DFT results

According to HSE06, a nanosheet of Se2Te2TiZr has a near-Fermi-level density of states (DOS, window half-width ≈ 0.4 eV) of 0.190 states/eV per atom.

At the HSE12s level, an Os_Fe center (next to 7 Fe, 3 Ni and 4 P) in Fe2NiP (P1, #1) (1 in 16) shows a near-Fermi-level density of states (DOS, window half-width ≈ 0.4 eV) of 0.260 states/eV per atom, a spin polarization near the Fermi level of -16.62 %, a total spin moment per cell of 46.41 μ_B and a largest local magnetic moment (spin contribution) of 3.294 μ_B.

According to r2SCAN-L, a neutral V_U center in Ir2SnU2 (P4/mbm, #127) (30-atom cell) has a near-Fermi-level density of states (DOS, window half-width ≈ 0.4 eV) of 1.369 states/eV per atom, a spin polarization near the Fermi level of 46.98 %, a total spin moment per cell of 17.27 μ_B and a largest local magnetic moment (spin contribution) of 1.797 μ_B.

According to r2SCAN+SOC, Ti substituting for Hf in HfNi2ZnAl4 (I4/mmm) (1 in 4) has a near-Fermi-level density of states (DOS, window half-width ≈ 0.4 eV) of 0.377 states/eV per atom.

At the PBEsol level, Zn substituting for Ni (site 3 of 4) in Fe2Pt5Ni7 (P4/mmm) (7.14% Zn) shows a near-Fermi-level density of states (DOS, window half-width ≈ 0.4 eV) of 1.245 states/eV per atom, a spin polarization near the Fermi level of -36.89 %, a total spin moment per cell of 21.79 μ_B and a largest local magnetic moment (spin contribution) of 2.797 μ_B.

At the HISS level, MgSc2Si2 (P4/mbm, #127) shows a near-Fermi-level density of states (DOS, window half-width ≈ 0.4 eV) of 0.245 states/eV per atom.

According to HSE06, LaNi3Zn2 (Cmcm, #63) has a near-Fermi-level density of states (DOS, window half-width ≈ 0.4 eV) of 0.426 states/eV per atom.

According to rMS-RPBEl, a C_N center in Hf2InN (R-3m, #166) (1 in 7) has a near-Fermi-level density of states (DOS, window half-width ≈ 0.4 eV) of 0.360 states/eV per atom.

According to PBEsol, Mg5Zn (P4/mmm, #123) has a near-Fermi-level density of states (DOS, window half-width ≈ 0.4 eV) of 0.401 states/eV per atom.

According to PBEsol, Te substituting for Se in RbCo2Se2 (I4/mmm) (1 in 10) has a near-Fermi-level density of states (DOS, window half-width ≈ 0.4 eV) of 0.853 states/eV per atom, a spin polarization near the Fermi level of 22.19 %, a total spin moment per cell of 8.947 μ_B and a largest local magnetic moment (spin contribution) of 0.829 μ_B.

According to HSE06, Ag5InZn (P4/mmm, #123) has a near-Fermi-level density of states (DOS, window half-width ≈ 0.4 eV) of 0.297 states/eV per atom.

At the r2SCAN level, a neutral V_Pd center in BaPd2Pt (C2/m, #12) (36-atom cell) shows a near-Fermi-level density of states (DOS, window half-width ≈ 0.4 eV) of 0.612 states/eV per atom.